First-principles data

formula; case; theory; remark; result
gas-phase reaction SeH(NHMe) → SeH + NHMe; -; r2SCAN-D4//PBE0-D3(BJ); not checked against measurements; bond dissociation enthalpy (BDE) at 298 K 201.5 kJ/mol
gas-phase reaction Mo(CO)5(NMe3) → Mo(CO)5 + NMe3; -; ωB97M(2)//PBE0-D3(BJ); this method missed its lab check; bond dissociation enthalpy (BDE) at 298 K 140.7 kJ/mol
gas-phase reaction Al(acnac)3 → Al(acnac)2 + acnac; acnac: 4-methylamino-3-penten-2-onato; PBE0-D3(BJ); not checked against measurements; "bond dissociation enthalpy (BDE) at 298 K 372.1 kJ/mol; ΔS(298 K, 1 bar) for the reaction 247 J/(mol K)"
gas-phase reaction TaCl4(OtBu) → TaCl4 + OtBu; -; ωB97M-V//PBE0-D3(BJ); not checked against measurements; "bond dissociation enthalpy (BDE) at 298 K 395.9 kJ/mol; Gibbs free energy of reaction at 298 K and 1 bar 341 kJ/mol; Gibbs free energy of reaction at 500 K and 1 bar 302 kJ/mol; Gibbs free energy of reaction at 700 K and 1 bar 263 kJ/mol"
gas-phase reaction Sr(EtCp)2 → Sr(EtCp) + EtCp; -; ωB97M(2)//PBE0-D3(BJ); not checked against measurements; bond dissociation enthalpy (BDE) at 298 K 368.1 kJ/mol
gas-phase reaction Sn(dmae)2 → Sn(dmae) + dmae; dmae: 2-dimethylaminoethoxo; PBE0-D3(BJ); not checked against measurements; "bond dissociation enthalpy (BDE) at 298 K 361.9 kJ/mol; ΔS(298 K, 1 bar) for the reaction 224 J/(mol K)"
gas-phase reaction GaF3(PH3) → GaF3 + PH3; -; ωB97M-V//PBE0-D3(BJ); this method missed its lab check; "bond dissociation enthalpy (BDE) at 298 K 81.2 kJ/mol; Gibbs free energy of reaction at 298 K and 1 bar 42 kJ/mol; Gibbs free energy of reaction at 500 K and 1 bar 14 kJ/mol; Gibbs free energy of reaction at 700 K and 1 bar -14 kJ/mol"
gas-phase reaction Zr(MeCp)2Me(OMe) → Zr(MeCp)2Me + OMe; -; ωB97M(2)//PBE0-D3(BJ); not checked against measurements; bond dissociation enthalpy (BDE) at 298 K 430.5 kJ/mol
gas-phase reaction TiCl4(thf) → TiCl4 + THF; thf: tetrahydrofuran; ωB97M-V//PBE0-D3(BJ); not checked against measurements; "bond dissociation enthalpy (BDE) at 298 K 57.0 kJ/mol; Gibbs free energy of reaction at 298 K and 1 bar 9 kJ/mol; Gibbs free energy of reaction at 500 K and 1 bar -25 kJ/mol; Gibbs free energy of reaction at 700 K and 1 bar -58 kJ/mol"
the gas-phase reaction Si(CF3)Cl3 → SiCl3 + CF3; -; ωB97M-V//PBE0-D3(BJ); -; "bond dissociation enthalpy (BDE) at 298 K 361.0 kJ/mol; Gibbs free energy of reaction at 298 K and 1 bar 305 kJ/mol; Gibbs free energy of reaction at 500 K and 1 bar 265 kJ/mol; Gibbs free energy of reaction at 700 K and 1 bar 227 kJ/mol"
gas-phase reaction SiF3(NEtMe) → SiF2(NEtMe) + F; -; ωB97M(2)//PBE0-D3(BJ); -; bond dissociation enthalpy (BDE) at 298 K 674.7 kJ/mol
gas-phase reaction ZrCl3(OMe) → ZrCl3 + OMe; -; ωB97M-V//PBE0-D3(BJ); not checked against measurements; "bond dissociation enthalpy (BDE) at 298 K 478.2 kJ/mol; Gibbs free energy of reaction at 298 K and 1 bar 430 kJ/mol; Gibbs free energy of reaction at 500 K and 1 bar 395 kJ/mol; Gibbs free energy of reaction at 700 K and 1 bar 360 kJ/mol"
gas-phase reaction AlH2Me → AlH2 + Me; -; PBE0-D3(BJ); not checked against measurements; "bond dissociation enthalpy (BDE) at 298 K 331.4 kJ/mol; ΔS(298 K, 1 bar) for the reaction 146 J/(mol K)"
gas-phase reaction IrF → Ir + F; -; ωB97M-V//PBE0-D3(BJ); "not checked against measurements; unsure, as CCSD(T) disagrees; spin-orbit coupling is treated only roughly"; "bond dissociation enthalpy (BDE) at 298 K 378.2 kJ/mol; Gibbs free energy of reaction at 298 K and 1 bar 347 kJ/mol; Gibbs free energy of reaction at 500 K and 1 bar 325 kJ/mol; Gibbs free energy of reaction at 700 K and 1 bar 302 kJ/mol"
gas-phase reaction TeH(NCO) → TeH + NCO; -; CCSD(T)//PBE0-D3(BJ); "not checked against measurements; spin-orbit coupling is treated only roughly"; bond dissociation enthalpy (BDE) at 298 K 234.2 kJ/mol
gas-phase reaction ZrCl3(iPr-amd) → ZrCl3 + iPr-amd; iPr-amd: N,N'-diisopropylacetamidinato; CCSD(T)//PBE0-D3(BJ); not checked against measurements; bond dissociation enthalpy (BDE) at 298 K 473.2 kJ/mol
the gas-phase reaction GaCl2(OMe) → GaCl2 + OMe; -; ωB97M(2)//PBE0-D3(BJ); not checked against measurements; bond dissociation enthalpy (BDE) at 298 K 362.3 kJ/mol
gas-phase reaction S(NMe2) → S + NMe2; -; CCSD(T)//PBE0-D3(BJ); not checked against measurements; bond dissociation enthalpy (BDE) at 298 K 304.3 kJ/mol
gas-phase reaction MoCp2H2 → MoCpH2 + Cp; -; ωB97M-V//PBE0-D3(BJ); "not checked against measurements; unsure, as CCSD(T) disagrees; a ground state's spin is unsure"; "bond dissociation enthalpy (BDE) at 298 K 484.6 kJ/mol; Gibbs free energy of reaction at 298 K and 1 bar 407 kJ/mol; Gibbs free energy of reaction at 500 K and 1 bar 355 kJ/mol; Gibbs free energy of reaction at 700 K and 1 bar 303 kJ/mol"
gas-phase reaction HfCp2Cl2 → HfCp2Cl + Cl; -; CCSD(T)//PBE0-D3(BJ); not checked against measurements; bond dissociation enthalpy (BDE) at 298 K 448.6 kJ/mol
gas-phase reaction Hf(iBu)4 → Hf(iBu)3 + iBu; -; ωB97M-V//PBE0-D3(BJ); not checked against measurements; "bond dissociation enthalpy (BDE) at 298 K 334.7 kJ/mol; Gibbs free energy of reaction at 298 K and 1 bar 273 kJ/mol; Gibbs free energy of reaction at 500 K and 1 bar 229 kJ/mol; Gibbs free energy of reaction at 700 K and 1 bar 185 kJ/mol"
gas-phase reaction YCp2(NHMe) → YCp2 + NHMe; -; PBE0-D3(BJ); not checked against measurements; "bond dissociation enthalpy (BDE) at 298 K 371.3 kJ/mol; ΔS(298 K, 1 bar) for the reaction 184 J/(mol K)"
the gas-phase reaction SiBr2 → SiBr + Br; -; ωB97M(2)//PBE0-D3(BJ); -; bond dissociation enthalpy (BDE) at 298 K 363.2 kJ/mol
the gas-phase reaction GeF4(NMe3) → GeF4 + NMe3; -; CCSD(T)//PBE0-D3(BJ); not checked against measurements; bond dissociation enthalpy (BDE) at 298 K 94.6 kJ/mol